Simulation summary

- Sc3Zr2S8 [No. 12]: r2SCAN meta-GGA colour CIELAB (L*) 62, colour CIELAB (a*) -4, colour CIELAB (b*) -5, colour CIELAB (C*) 6
- Sr2Au3Zn [No. 69]: r2SCAN meta-GGA colour CIELAB (L*) 77, colour CIELAB (a*) -4, colour CIELAB (b*) 0.00, colour CIELAB (C*) 4
- Zr5W [No. 8]: r2SCAN meta-GGA colour CIELAB (L*) 78, colour CIELAB (a*) 1, colour CIELAB (b*) 3, colour CIELAB (C*) 3
- ScZrCo2 [No. 225]: r2SCAN meta-GGA colour CIELAB (L*) 74, colour CIELAB (a*) 0.00, colour CIELAB (b*) -6, colour CIELAB (C*) 6
- Fe4NiPt [Pmmm]: r2SCAN meta-GGA colour CIELAB (L*) 81, colour CIELAB (a*) 0.00, colour CIELAB (b*) 1, colour CIELAB (C*) 1
- CaMgAu4 [No. 191]: r2SCAN meta-GGA colour CIELAB (L*) 88, colour CIELAB (a*) -4, colour CIELAB (b*) 9, colour CIELAB (C*) 10
- TaNbMo6 [Amm2]: r2SCAN meta-GGA colour CIELAB (L*) 82, colour CIELAB (a*) 0.00, colour CIELAB (b*) 0.00, colour CIELAB (C*) 0.00
- Ba3Sn2N2 [No. 11]: r²SCAN+rVV10 colour CIELAB (L*) 64, colour CIELAB (a*) 3, colour CIELAB (b*) 1, colour CIELAB (C*) 3
- Mg3Pd2Al9 [Immm]: r2SCAN meta-GGA colour CIELAB (L*) 87, colour CIELAB (a*) 1, colour CIELAB (b*) -3, colour CIELAB (C*) 3
- Sc7Ga3N2 [No. 65]: r2SCAN meta-GGA colour CIELAB (L*) 76, colour CIELAB (a*) 2, colour CIELAB (b*) 1, colour CIELAB (C*) 2
- Fe3Rh4Zn [Pmmm]: r2SCAN meta-GGA colour CIELAB (L*) 81, colour CIELAB (a*) 1, colour CIELAB (b*) -2, colour CIELAB (C*) 2
- Y2PdPt4Si3 [No. 115]: r2SCAN meta-GGA colour CIELAB (L*) 74, colour CIELAB (a*) 1, colour CIELAB (b*) 6, colour CIELAB (C*) 6